Computed values

Formula  Space group  System  Theory  Remark  Result
cubic Ta₃Sn  Pm3̄n  tantalum-site chromium (CrTa), 1-in-24 replacement  r²SCAN  -  electronic DOS in a window of about ±0.4 eV centered on the Fermi energy 0.913 states/eV per atom
YAgW2O8  C2/m  neutral Ag-on-W antisite (4-fold site), 24-atom cell  WC  -  cell spin magnetic moment 1 μB; largest on-site spin moment 0.220 μB
tetragonal Mg₂Zr₂Cd  I4/mmm  -  SG4  -  electronic DOS in a window of about ±0.4 eV centered on the Fermi energy 0.857 states/eV per atom
orthorhombic Nb₆Mo₅Pt(001) surface  Immm  film 6.8 angstroms in thickness  r²SCAN  -  mean nearest-neighbor separation 2.729 Å; separation of the film's two opposite outermost atomic planes 4.490 Å; shortest interatomic contact 2.703 Å
cubic Fr₂TlAlF₆  Fm3̄m  aluminum-site germanium (GeAl), x_Ge = 14.3%  r²SCAN  -  cell parameter a 9.171 Å; mean dopant-site bond length (CN = 6) 1.985 Å; relative change in volume per atom 1.217 %
Sr2YAgSe4  P2/m  -  GGA-PBEsol  -  aggregate shear-wave velocity V_S 2.155 km/s; θ_D^el 241.1 K
tetragonal CeIr₂Sn₂(100) surface  P4/nmm  film 8.8 angstroms in thickness  TASK  doubtful  electron work function 3.9 eV
CdGeN2  I-42d  Zn substituting for Cd, 1 in 10  r²SCAN  -  cell parameter a 4.880 Å; c-axis length 8.655 Å; mean dopant-site bond length (CN = 4) 2.112 Å; relative change in volume per atom -1.285 %
tetragonal LaNiAs₂(100) surface  P4/nmm  film 4.0 angstroms in thickness  HSE12  doubtful: it includes the strain energy of another functional's geometry  surface energy 0.8 J/m^2
Sr2Pd3InGe4  C222  -  HSE  -  electronic DOS in a window of about ±0.4 eV centered on the Fermi energy 0.350 states/eV per atom
Mg5CuZn4  P4/mmm  -  r²SCAN  -  cell parameter a 3.210 Å; c-axis length 16.39 Å
trigonal Hf₅TiC₃N₃  P3m1  nitrogen-site boron (BN) (site 2 of 3), 1-in-9 replacement  BEEF-vdW  doubtful: it includes the strain energy of another functional's geometry  substitution energy E_sub 1.9 eV